{"formula": "Ge", "sg": "Fd-3m, No. 227", "case": "ordered substitutional alloy with Se occupying 1/16 of the Ge sites, electrically neutral F-43m cell of Ge15Se, shear loading along [11-2] on (111), fully relaxed apart from the imposed shear", "xc": "r2SCAN", "stored elastic energy under 21% shear deformation [meV/atom]": 56.7, "stored elastic energy under 24.5% shear deformation [meV/atom]": 75.8, "stored elastic energy under 28% shear deformation [meV/atom]": 97.4, "stored elastic energy under 31.5% shear deformation [meV/atom]": 120.6, "stored elastic energy under 35% shear deformation [meV/atom]": 144.9, "stored elastic energy under 35.9% shear deformation [meV/atom]": 151.2}
{"formula": "Ru", "sg": "Fm-3m", "case": "in shear on (001) along [110], other stresses relaxed", "xc": "r2SCAN", "stored elastic energy under 1.4% shear deformation [meV/atom]": 2.1, "stored elastic energy under 3.5% shear deformation [meV/atom]": 13.2}
{"formula": "W", "sg": "Im-3m, No. 229", "case": "ordered substitutional alloy with Ir occupying 1/16 of the W sites, charge-neutral W15Ir cell with Pm-3m symmetry, uniaxial tensile loading along [100], all other stress components relaxed to zero", "xc": "r2SCAN", "E_strain at tensile strain ε = 15% [meV/atom]": 256.3}